Calculated properties

Task: estimate the HSE06 result for CsCdIrCl6 [P312] (on the lattice of CsMgIrCl6) (remark: doubtful).
Answer: electron effective mass 1.89 m_e